| compound | space group | theory | result |
|---|---|---|---|
| Ag3Ca10Sr | Fm-3m | r2SCAN | mean Bader charge on strontium atoms 0.97 e; mean Bader charge on calcium atoms 0.81 e; mean Bader charge on silver atoms -3.03 e |
| Ba6Bi2IBr3 | C2/m | r²SCAN+rVV10 | n(I 5p) per atom summed over filled states 5.7; I 5p-band center vs. EF (occupied states) -5.63 eV; n(Br 4p) per atom summed over filled states 5.8; Br 4p-band center vs. EF (occupied states) -6.08 eV |
| BiCaGa2 | P4/mmm | r2SCAN | first-neighbor distance r(Ca–Bi) 3.23 angstrom; shortest Ga–Ga bond length 3.23 angstrom |
| AuGeRbSe3 | C2/m | r²SCAN with spin–orbit coupling | valence-band spin splitting Δv 0.00 meV; coefficient α of the SOC-induced valence-band spin splitting 0.00 eV Å; spin-orbit-induced spin splitting in the conduction band 0.00 meV; SOC-induced spin-splitting parameter α (conduction band) 0.00 eV Å |